Simulation summary

nitrided 4H-SiC/SiO$_{2}$ stack with (0001) and (000-1) interfaces, Si atom (bonded to 3 O at 1.61 to 1.63 Å and 1 Si at 2.46 Å; 1.5 Å from the defect's centre; 3.6 Å into the amorphous SiO2 from the interface at the C face (000-1) of 4H-SiC) at an O vacancy (charge 0; 2.3 Å into the amorphous SiO2 from the interface at the C face (000-1) of 4H-SiC) in a stack by r²SCAN ΔSCF on HSE06 geometries (remark: atoms' shifts narrowly missed their lab check; one small model of the interface; the frozen core made Si's shifts 12% too large in test molecules; includes this model's interface dipole) → Si 2p BE shift (reference: mean peak position inside defect-free 4H-SiC) 1.71 eV
nitridated SiO$_{2}$ on Si$_{0.75}$Ge$_{0.25}$(110) strained to Si, Si atom (bonded to 1 O at 1.62 Å, 1 N at 1.75 Å and 2 Si at 2.30 to 2.39 Å; 1.8 Å from the defect's centre; 0.8 Å into the Si0.75Ge0.25 from the interface) at an N dangling bond (backed by two Si) (charge 0; spin moment 1 μB; 0.2 Å into the Si0.75Ge0.25 from the interface) in a stack by r²SCAN ΔSCF on HSE06 geometries (remark: atoms' shifts narrowly missed their lab check; one small model of the interface; the mean of any spin-split line; the defect has rebonded away from its first site; the frozen core made Si's shifts 12% too large in test molecules) → Si 2p core-level shift relative to the same atom in the defect-free structure 0.79 eV
amorphous SiO2 on monolayer MoS2, Si atom (bonded to 3 O at 1.61 to 1.65 Å and 1 Si at 2.43 Å; 1.4 Å from the defect's centre; 7.1 Å into the amorphous SiO2 from the other interface) at an O vacancy (charge 0; 7.6 Å into the amorphous SiO2 from the interface) in a stack by r²SCAN ΔSCF on HSE06+D3(BJ) geometries (remark: atoms' shifts narrowly missed their lab check; one small model of the interface; the frozen core made Si's shifts 12% too large in test molecules) → Si 2p core-level shift relative to the same atom in the defect-free structure -0.74 eV
(001) silicon with HfO$_{2}$ over an interlayer of SiO$_{2}$, Si atom (bonded to 4 O at 1.60 to 1.63 Å; 3.9 Å from the defect's centre; 1.7 Å into the amorphous SiO2 from the SiO2/HfO2 interface nearest the channel's upper face) at interstitial O (charge 0; 1.1 Å into the amorphous SiO2 from the Si/SiO2 interface at the channel's upper face) in a stack by r²SCAN ΔSCF on HSE06 geometries (remark: atoms' shifts narrowly missed their lab check; one small model of the interface; atoms move off their sites; the frozen core made Si's shifts 12% too large in test molecules) → Si 2p core-level shift relative to the same atom in the defect-free structure -0.05 eV
amorphous SiO$_{2}$ with an orthorhombic Hf$_{0.5}$Zr$_{0.5}$O$_{2}$(100) overlayer, Si atom (bonded to 1 H at 1.42 Å and 3 O at 1.61 to 1.66 Å; bonded to the added H; 1.1 Å into the amorphous SiO2 from the interface) at an O vacancy with added 2 H (charge 0; 0.3 Å into the amorphous SiO2 from the interface) in a stack by PBEsol ΔSCF on HSE06 geometries (remark: atoms' shifts narrowly missed their lab check; one small model of the interface; the alloy is an ordered stand-in; atoms move off their sites; the frozen core made Si's shifts 12% too large in test molecules) → Si 2p core-level shift relative to the same atom in the defect-free structure -0.43 eV, initial-state term of ΔE$_{B}$(Si 2p) relative to the same atom in the defect-free model -0.39 eV, final-state term of ΔE$_{B}$(Si 2p) relative to the same atom in the defect-free model -0.04 eV
HfSiO$_{4}$ (hafnium silicate) [I4$_{1}$/amd], bismuth-on-hafnium substitution (Bi$_{\mathrm{Hf}}$), charge +1, atom: Si with 4 O at 1.61 to 1.64 Å, 3.0 Å from the defect by HSE06 ΔSCF on r²SCAN geometries (remark: such values missed their lab check; the frozen core may make Si's shifts 10 to 20% too large) → Si 2p core-level shift relative to the perfect crystal 0.47 eV
all-amorphous SiO$_{2}$-on-InGaZnO$_{4}$ stack, Si atom (bonded to 5 O at 1.69 to 1.79 Å; bonded to the added O; 2.1 Å into the amorphous SiO2 from the interface) at interstitial O (charge -2; 1.6 Å into the amorphous SiO2 from the interface) in a stack by r²SCAN ΔSCF on HSE06 geometries (remark: atoms' shifts narrowly missed their lab check; one small model of the interface; includes a wider rearrangement of the stack; atoms move off their sites; the frozen core made Si's shifts 12% too large in test molecules) → Si 2p core-level shift relative to the same atom in the defect-free structure -1.40 eV
SiO2 on Si(111), Si atom (bonded to 1 H at 1.47 Å and 3 O at 1.63 to 1.65 Å; 1.6 Å from the defect's centre; 2.6 Å into the amorphous SiO2 from the interface) at an O dangling bond (backed by one Si) (charge +1; 4.2 Å into the amorphous SiO2 from the interface) in a stack by r²SCAN ΔSCF on HSE06 geometries (remark: atoms' shifts narrowly missed their lab check; one small model of the interface; atoms move off their sites; the defect has rebonded away from its first site; a final state kept from drawing electrons into an empty level; the frozen core made Si's shifts 12% too large in test molecules; not converged with the cell's size) → Si 2p core-level shift relative to the same atom in the defect-free structure 1.64 eV
SiO$_{2}$/GaN stack with interfaces on the polar GaN faces, Si atom (bonded to 4 O at 1.58 to 1.69 Å; 2.3 Å from the defect's centre; 2.4 Å into the amorphous SiO2 from the interface at the N face (000-1) of GaN) at interstitial H (charge +1; 3.4 Å into the amorphous SiO2 from the interface at the N face (000-1) of GaN) in a stack by PBEsol ΔSCF on HSE06 geometries (remark: atoms' shifts narrowly missed their lab check; one small model of the interface; the frozen core made Si's shifts 12% too large in test molecules) → Si 2p core-level shift relative to the same atom in the defect-free structure 1.57 eV, initial-state term of ΔE$_{B}$(Si 2p) relative to the same atom in the defect-free model 1.57 eV, final-state term of ΔE$_{B}$(Si 2p) relative to the same atom in the defect-free model 0.00 eV
Si3N4 on the polar faces of GaN, Si atom (bonded to 3 N at 1.75 to 1.85 Å and 2 Si at 2.28 to 2.47 Å; 1.3 Å from the defect's centre; 4.7 Å into the amorphous Si3N4 from the interface at the N face (000-1) of GaN) at an N vacancy (charge -1; 5.3 Å into the amorphous Si3N4 from the interface at the N face (000-1) of GaN) in a stack by HSE06 ΔSCF (remark: atoms' shifts narrowly missed their lab check; one small model of the interface; the frozen core made Si's shifts 12% too large in test molecules) → Si 2p core-level shift relative to the same atom in the defect-free structure -1.63 eV
SiO$_{2}$/Si$_{0.5}$Ge$_{0.5}$(001) strained to Si, Si atom (bonded to 1 H at 1.46 Å and 3 O at 1.63 to 1.65 Å; bonded to the added H; 2.0 Å into the amorphous SiO2 from the interface) at interstitial H (charge -1; 2.0 Å into the amorphous SiO2 from the interface) in a stack by PBEsol ΔSCF on HSE06 geometries (remark: atoms' shifts narrowly missed their lab check; one small model of the interface; the alloy is an ordered stand-in; the frozen core made Si's shifts 12% too large in test molecules) → Si 2p core-level shift relative to the same atom in the defect-free structure -0.34 eV, initial-state term of ΔE$_{B}$(Si 2p) relative to the same atom in the defect-free model -0.83 eV, final-state term of ΔE$_{B}$(Si 2p) relative to the same atom in the defect-free model 0.49 eV
4H-silicon carbide [P6$_{3}$mc], rhodium-on-silicon substitution (Rh$_{\mathrm{Si}}$), 4H polytype, charge +1, on the Si site with 4 C at 1.89 to 1.90 Å, atom: Si with 4 C at 1.88 to 1.90 Å, 3.1 Å from the defect by HSE06 ΔSCF on r²SCAN geometries (remark: such values missed their lab check; the frozen core may make Si's shifts 10 to 20% too large) → Si 2p BE shift referenced to the same crystallographic site in the pristine host 0.36 eV, Si 2p core-level shift with respect to the site-averaged pristine bulk value 0.38 eV
SiO2 on Si3N4, Si atom (bonded to 4 N at 1.69 to 1.90 Å; 4.9 Å from the defect's centre; 2.4 Å into the amorphous Si3N4 from the interface) at a Si dangling bond (backed by three N) with Al in place of the Si (charge 0; 1.8 Å into the amorphous Si3N4 from the interface) in a stack by PBEsol ΔSCF on HSE06 geometries (remark: atoms' shifts narrowly missed their lab check; one small model of the interface; the frozen core made Si's shifts 12% too large in test molecules) → Si 2p core-level shift with respect to the mean binding energy in the interior of a-Si$_{3}$N$_{4}$ without the defect 0.88 eV, initial-state term of the Si 2p XPS chemical shift, measured from the mean peak position within the amorphous Si$_{3}$N$_{4}$ layer of the model without the defect 0.99 eV, final-state relaxation component of the silicon 2p photoemission shift from the average line inside the amorphous Si$_{3}$N$_{4}$ before the defect is introduced -0.11 eV
amorphous ZrO2 on amorphous SiO2, Si atom (bonded to 3 O at 1.66 to 1.70 Å and 1 Zr at 2.88 Å; 1.4 Å from the defect's centre; 0.9 Å into the amorphous SiO2 from the interface) at an O vacancy (charge 0; 0.3 Å into the amorphous ZrO2 from the interface) in a stack by r²SCAN ΔSCF on HSE06 geometries (remark: atoms' shifts narrowly missed their lab check; one small model of the interface; the frozen core made Si's shifts 12% too large in test molecules) → Si 2p core-level shift with respect to the mean binding energy in the interior of a-SiO$_{2}$ without the defect -1.87 eV
Si$_{4}$O$_{5}$N$_{2}$ layer on the (001) surface of silicon, Si atom (bonded to 2 O at 1.62 to 1.63 Å and 2 Si at 2.37 to 2.42 Å; bonded to the added O; 0.9 Å into the Si from the interface) at a regular Si-Si bond with added O (charge 0; 0.9 Å into the Si from the interface) in a stack by PBEsol ΔSCF on HSE06 geometries (remark: atoms' shifts narrowly missed their lab check; one small model of the interface; the frozen core made Si's shifts 12% too large in test molecules) → Si 2p core-level shift relative to the same atom in the defect-free structure 0.55 eV, initial-state term of ΔE$_{B}$(Si 2p) relative to the same atom in the defect-free model 0.15 eV, final-state term of ΔE$_{B}$(Si 2p) relative to the same atom in the defect-free model 0.40 eV
Si$_{3}$N$_{4}$ layer on the (001) surface of silicon, Si atom (bonded to 1 H at 1.48 Å, 2 N at 1.73 to 1.75 Å and 1 Si at 2.41 Å; bonded to the added H; 0.2 Å into the amorphous Si3N4 from the interface) at interstitial H (charge -1; 0.8 Å into the Si from the interface) in a stack by PBEsol ΔSCF on HSE06 geometries (remark: atoms' shifts narrowly missed their lab check; one small model of the interface; the frozen core made Si's shifts 12% too large in test molecules) → Si 2p core-level shift relative to the same atom in the defect-free structure -1.15 eV, initial-state term of ΔE$_{B}$(Si 2p) relative to the same atom in the defect-free model -1.16 eV, final-state term of ΔE$_{B}$(Si 2p) relative to the same atom in the defect-free model 0.01 eV